Relaxed structures from a DFT study of Al(CH3)2Cl adsorbed on Al/Sc-terminated Al3Sc(111) precovered with 2.5 Me-amd per nm²

They can include metastable forms and reference structures, such as a clean host or a free molecule. Learned potentials proposed many of the starting structures, and made any amorphous part.

A slab (Al85C22ClH51N10Sc28), relaxed in rev-vdW-DF2 with the first 56 atoms held:
197
Lattice="15.3199 0 0 -7.66 13.2674 0 0 0 32.5" pbc="T T F"
Sc 0 0 6
Al 7.66 0 6
Al 2.736 0.948 6
Al 10.396 0.948 6
Sc 5.471 1.895 6
Al 13.131 1.895 6
Al 0.547 2.843 6
Al 8.207 2.843 6
Al 3.283 3.791 6
Sc 10.943 3.791 6
Al -1.641 4.738 6
Al 6.019 4.738 6
Sc 1.094 5.686 6
Al 8.754 5.686 6
Al -3.83 6.634 6
Al 3.83 6.634 6
Al -1.094 7.581 6
Sc 6.566 7.581 6
Al 1.641 8.529 6
Al 9.301 8.529 6
Sc -3.283 9.477 6
Al 4.377 9.477 6
Al -0.547 10.424 6
Al 7.113 10.424 6
Al -5.471 11.372 6
Sc 2.189 11.372 6
Al -2.736 12.32 6
Al 4.924 12.32 6
Al 6.019 0.316 8.364
Al 13.678 0.316 8.364
Al 1.094 1.264 8.364
Sc 8.754 1.264 8.364
Al 3.83 2.211 8.364
Al 11.49 2.211 8.364
Sc -1.094 3.159 8.364
Al 6.566 3.159 8.364
Al 1.641 4.107 8.364
Al 9.301 4.107 8.364
Sc 4.377 5.054 8.364
Al 12.037 5.054 8.364
Al -0.547 6.002 8.364
Al 7.113 6.002 8.364
Al 2.189 6.95 8.364
Sc 9.848 6.95 8.364
Al -2.736 7.897 8.364
Al 4.924 7.897 8.364
Sc 0 8.845 8.364
Al 7.66 8.845 8.364
Al -4.924 9.793 8.364
Al 2.736 9.793 8.364
Al -2.189 10.74 8.364
Sc 5.471 10.74 8.364
Al 0.547 11.688 8.364
Al 8.207 11.688 8.364
Sc -4.377 12.636 8.364
Al 3.283 12.636 8.364
Al 4.326 0.622 10.71
Al -0.565 1.582 10.693
Al 7.097 1.569 10.693
Al 4.923 3.537 10.713
Al 12.538 3.464 10.716
Al 2.745 5.381 10.722
Sc -2.132 6.321 10.711
Al 8.178 7.27 10.744
Al -4.334 8.202 10.738
Sc 3.329 8.232 10.729
Al -1.639 9.173 10.738
Al 1.088 10.113 10.735
Al 3.797 11.093 10.744
Al 6.555 12.019 10.709
Al 1.593 12.945 10.747
Al -5.987 12.955 10.735
Sc 2.18 2.535 10.758
Al 9.798 2.476 10.83
Al -0.029 4.357 10.834
Sc 7.684 4.436 10.753
Al 10.385 5.427 10.799
Al 5.5 6.312 10.789
Al 0.552 7.318 10.797
Sc 8.748 10.095 10.8
Al -3.857 11.054 10.764
Sc -1.148 12.001 10.842
Sc 12.009 0.613 10.878
Al 6.013 9.228 10.879
Sc 5.424 1.905 12.94
Sc 0.038 0.038 12.975
Al 3.843 6.518 13.036
Al -3.749 6.653 13.036
Al 9.411 8.318 13.022
Al 1.7 8.622 13.015
Al 7.636 0.107 13.125
Al 13.291 1.97 13.053
Al 8.026 2.814 13.104
Al 3.431 3.826 13.067
Al -1.755 4.684 13.088
Sc 1.107 5.685 13.137
Al -0.52 10.267 13.1
Al -5.452 11.479 13.116
Sc 10.849 3.808 13.164
Sc 6.545 7.673 13.243
Al 4.374 9.619 13.187
Sc 2.159 11.43 13.236
Al 2.746 0.972 13.262
Al 10.296 0.966 13.296
Al 6.001 4.77 13.267
Al -1.073 7.586 13.278
Sc -3.273 9.502 13.252
Al 7.107 10.571 13.266
Al 0.559 2.791 13.368
Al 8.651 5.708 13.378
Al 4.96 12.337 13.48
Al -2.749 12.39 13.508
N 10.375 2.308 14.719
N 0.611 4.212 14.715
N -0.249 6.527 14.708
C 9.151 3.173 14.821
N 9.522 4.622 14.762
C -0.615 5.078 14.795
N 4.942 8.737 14.956
N 7.177 9.407 14.963
H 9.126 10.16 15.22
H 2.885 8.453 15.254
N -3.148 9.939 15.442
N 2.62 11.605 15.416
N -2.604 12.193 15.448
N 4.823 12.317 15.445
H 5.722 0.904 15.54
H -3.397 7.863 15.529
H 0.557 11.227 15.487
C 6.132 8.821 15.592
H 6.705 13.224 15.566
H 12.065 1.54 15.699
H 2.248 3.342 15.712
H 0.318 8.282 15.714
H 10.15 6.345 15.781
C 3.825 8.257 15.787
C 8.392 9.565 15.781
C 0.191 7.209 15.933
H 8.009 1.744 15.975
C 11.12 2.043 15.953
C 8.278 2.811 16.019
H 7.347 3.401 16.012
H -1.779 3.681 15.966
C 1.351 3.938 15.955
C -1.495 4.744 15.995
C 9.836 5.316 16.018
H -2.414 5.351 15.976
H 3.88 7.173 15.988
H 8.863 8.596 16.017
C -2.897 11.063 16.113
C 3.728 11.893 16.099
C 5.313 0.139 16.219
C -3.322 8.715 16.224
C 1.412 11.299 16.182
C 6.001 12.684 16.222
H 1.156 6.833 16.316
H 11.37 2.963 16.504
H 1.699 4.854 16.461
H 10.558 1.378 16.639
H 10.656 4.845 16.584
H 6.541 11.81 16.63
H 4.395 0.558 16.673
H 0.75 3.353 16.676
H 8.953 5.379 16.684
H -0.553 7.119 16.745
H 3.784 8.809 16.742
H 8.172 10.105 16.718
H 1.471 10.33 16.715
H -4.246 8.719 16.833
H -2.465 8.511 16.891
H 1.163 12.093 16.911
H 8.793 2.994 16.981
H -0.983 4.929 16.959
C 6.289 8.25 16.981
H -1.597 13.252 17.014
H 13.423 0.099 17.057
H 5.648 7.374 17.121
H 7.322 7.948 17.177
C -2.916 11.104 17.623
C 3.779 11.761 17.605
H 6.008 8.998 17.745
H 4.76 11.394 17.935
H 3.01 11.078 17.981
H -1.888 11.157 18.023
H -3.447 11.996 17.979
H -3.402 10.229 18.063
H 3.622 12.74 18.089
H 4.449 0.829 19.556
H -2.056 13.047 20.378
C 4.806 0.519 20.551
Cl -5.296 11.333 20.749
H 5.257 1.397 21.037
Al -4.299 13.009 21.604
H 1.652 0.502 23.349
C 2.737 0.316 23.358
H 3.238 1.23 23.706
H -4.749 12.796 24.109
